Simulation summary

| compound | symmetry | case | observed | method | result |
|---|---|---|---|---|---|
| trigonal La<sub>2</sub>LuO<sub>6</sub>Y | P3m1, trigonal | - | - | DFT (PBE) | lowest optical-branch frequency at the BZ center (negative for an imaginary mode) 57.73 cm⁻¹; mean high-frequency relative permittivity 4.630; directionally averaged long-wavelength refractive index 2.152; birefringence (n<sub>e</sub> − n<sub>o</sub>) -0.044 |
| SiO2 | Fd-3m | at 1.5 GPa | SiO2 (phase not stated) at ambient pressure: band gap 9.0 eV (300 K) | rev-vdW-DF2 | calculated band gap E<sub>g</sub> 6.9 eV |